Calculated properties

Crystal, Space group, Functional, Remark, ΔH_mix relative to SrMg2Sb2O8 (P-3) and SrZn2Sb2O8 (P-3) [meV/atom]
SrMgZnSb2O8, P3, sX-LDA, doubtful: it includes the strain energy of another functional's geometry, -0.176